Calculated properties

Compound	Space group	Method	Result
Sc12Ti3Fe5Ni3Be	R3m	r2SCAN meta-GGA	energy above the convex hull of competing phases 53 meV/atom; D(EF) 0.80 per eV per atom
TaRuBiO7	P-1	r2SCAN+rVV10	net magnetic moment μ 0.00 μB/atom
CuIr5La8(211)	I-4	r2SCAN meta-GGA	surface energy 0.92 J/m^2
Cr3Ti2ZrGe3	Amm2	r2SCAN meta-GGA	maximum atomic magnetic moment μ_max 2.54 Bohr magnetons; μ0M 0.46 T; Fermi-level spin polarization magnitude 5 %; min(E_non-FM) − EFM 130 meV per magnetic atom
MnScC2	P63/mmc	r2SCAN meta-GGA	formation energy -0.38 eV atom⁻¹
Mn3V3C	Fd-3m	r2SCAN meta-GGA	maximum atomic magnetic moment μ_max 2.73 Bohr magnetons; μ0M 0.09 T; Fermi-level spin polarization magnitude 3 %
Bi2AuAg2Cs3	C2/m	HSE06 hybrid DFT	calculated smallest direct band-gap energy Eg,dir 1.81 eV; calculated band gap with SOC 1.37 eV
TiNF	P3m1	HSE06 hybrid DFT	calculated bandgap energy 4.21 eV